DFT results

With PBE+D3(BJ), we obtain for a neutral Se-site vacancy (site 1 of 3) in InGa3Se3S in P3m1 (supercell size: 32 atoms, reference: pure elements) a ΔE_f of 2.99 eV.
With SevenNet-0 (machine-learned potential), we obtain for a neutral O-site vacancy (site 3 of 3) in ordered Sn0.75Ge0.25O2 in Immm (supercell size: 24 atoms, reference: pure elements) a ΔE_f of 4.22 eV.
With AM05, we obtain for a neutral In-site vacancy in ordered In0.5Al0.5P in P-4m2 (-1% biaxial (001) strain, 32-atom supercell, elemental reference states) (remark: doubtful: it includes the strain energy of another functional's geometry) a ΔE_f of 4.03 eV.
Calculations on a neutral H-site vacancy (site 2 of 2) in CuH2AsO4 in Pna21 (supercell size: 32 atoms, reference: pure elements) with PBE yield a ΔE_f of 0.48 eV.
Calculations on a neutral Zr-on-Ge antisite defect (site 2 of 2) in HfZrGe2O8 in I-4 (supercell size: 24 atoms, reference: pure elements) with SevenNet-0 (machine-learned potential) yield a ΔE_f of -4.26 eV.
With PBEsol, we obtain for neutral O at an interstitial site in B3NP2 in Imm2 (supercell size: 30 atoms, reference: pure elements) a ΔE_f of 0.47 eV.
With rev-vdW-DF2, we obtain for neutral H at an interstitial site in BN in P-6m2 (B-rich limit, 36-atom supercell) a ΔE_f of 3.34 eV.
Calculations on a neutral O-site vacancy (site 2 of 2) in barium strontium hafnium oxide (BaSrHf2O6) in Cmmm (supercell size: 30 atoms, reference: pure elements) with MACE-MPA-0 (machine-learned potential) yield a ΔE_f of 6.51 eV.